Task: estimate the rMGGAC result for cubic calcium metasilicate perovskite (space group Pm$\bar{3}$m, No. 221) (remark: doubtful: the run may have ended in a false, metastable or unconverged electronic or spin state).
Answer: electron band mass 0.39 m_e

Task: estimate the PET-OMat-S (machine-learned potential) result for Ru3CoNi4 (space group P4/mmm).
Answer: minimum optical phonon frequency ω$_{min}$ at the Γ point (imaginary modes negative) 79.48 cm⁻¹

Task: estimate the hybrid DFT (HSE06) result for GaInY$_2$ (space group P4/mmm, No. 123) (remark: doubtful: it relaxed to a cell whose proportions differ from the given one's by over 8%).
Answer: cell volume per atom 24.6 Å³/atom

Q: What does PET-OMat-S (machine-learned potential) give for AgNi$_7$ (space group Fm$\bar{3}$m, No. 225)?
A: The E$_f$ is 0.14 eV per atom.

Q: What does SevenNet-l3i5 (machine-learned potential) give for AgCaCl$_4$ (space group I4/mcm, No. 140) (remark: without LO-TO splitting)?
A: The top zone-centre optical mode is 242 cm⁻¹.

Q: What does mBEEF give for Al$_6$AsGa$_2$N$_4$Sb$_3$ (space group Cm, No. 8)?
A: The near-Fermi-level density of states (DOS, window half-width ≈ 0.4 eV) is 0.204 states/eV per atom.

Q: What does DFT-PBEsol give for AsNiV (space group Pnma, No. 62) (+2% uniaxial strain along [100])?
A: The calculated energy gap is 0.00 eV.

Task: estimate the SevenNet-l3i5+D3(BJ) (machine-learned potential) result for tetragonal STO (+0.75% biaxial strain in the (110) plane).
Answer: energy difference ΔE with respect to the unstrained lattice 1.469 meV/atom and average of the two in-plane principal stresses (tension taken as positive) 2.580 GPa

Task: estimate the DFT (r2SCAN) result for CoFeLa$_2$O$_6$ (space group R$\bar{3}$, No. 148) (-2.25% uniaxial strain along [0001], other dimensions held).
Answer: net magnetic moment μ 0.50 μB per atom

Q: What does hybrid DFT (HSE06) give for SrCF (space group C2/m) (-1.5% biaxial strain in the (001) plane)?
A: The calculated minimum direct energy gap is 5.263 eV, the energy difference ΔE with respect to the unstrained lattice is 2.721 meV/atom and the average of the two in-plane principal stresses (tension taken as positive) is -1.526 GPa.

Task: estimate the DFT (LDA) result for Rh3Zn2Sb (space group P-3m1) (-2.4% uniaxial strain along [11-20]) (remark: doubtful: the k-mesh, or the interpolation on it, may be too coarse).
Answer: energy difference ΔE with respect to the unstrained lattice -1.689 meV/atom and uniaxial stress (tension positive) 0.059 GPa

Q: What does DFT (LDA) give for SrO (space group P63/mmc) (+2% biaxial strain in the (11-20) plane, other dimensions held) (remark: doubtful)?
A: The electron band mass is 0.70 m_e.
Experiment gives unstrained SrO (Fm-3m) an electron mass of 0.77 m_e (polaron, Hall mobility).